DFT results

[r2SCAN] Nb4N3 (space group I4/mmm), interstitial O diffusion, at rest O takes a site of N and pushes that atom out, at the highest saddle for diffusion within the (001) plane, O next to 6 Nb, host N displaced off the lattice sites: O vibrational energy ħω (lowest of three modes, frozen host lattice) = 34 meV, energy quantum of the second-highest of the three localised oxygen vibrations with the host held fixed = 41 meV, highest vibrational mode energy ħω of O (host atoms fixed) = 53 meV